First-principles data

Within r2SCAN ΔSCF on r2SCAN+rVV10 geometries, a surface O atom (bonded to 3 Al, and to In of the adsorbate; 1.7 Å below the adsorbate-free surface's top heavy atom) beside reacted InMe3 (split into C2H6In (on O) and CH3 (on Al)) on amorphous Al2O3 surface with OH at an areal density of 7.2 nm⁻² (coverage 0.90 per nm²) (remark: its lab check passed, but had no case like this; one small patch, and a learned potential made the glass; the surface is metastable, as it has a lower form; other products may be lower) is found to have an O 1s core-level binding energy (CLBE, from the surface's pre-adsorption vacuum level, aligned to one measured peak) of 536.04 eV, an O 1s chemical shift referenced to the substrate's own O 1s line of 0.01 eV, an initial-state contribution to the O 1s core-level shift relative to the substrate peak of 0.30 eV and a screening component of the substrate-referenced oxygen 1s binding-energy shift of -0.29 eV.

Within PBEsol ΔSCF on r2SCAN geometries, an O atom (bonded to 3 Hf at 2.05 to 2.25 Å; 2.8 Å from the defect's centre; 4.3 Å into the amorphous HfO2 from the electrode's outer plane) at N on O's site (2.0 Å into the amorphous HfO2 from the electrode's outer plane) in a stack of a-HfO2/a-SiO2 capacitor with TiN(001) top and bottom electrodes and an extra 1.7 O atoms per nm² (remark: atoms' shifts narrowly missed their lab check; one small model of the interface) is found to have an O 1s BE shift vs. the same atom without the defect of -0.15 eV, an initial-state contribution to the O 1s core-level shift relative to the same atom without the defect of -0.12 eV and a final-state (screening) contribution to the O 1s binding energy shift relative to the same atom in the defect-free structure of -0.03 eV.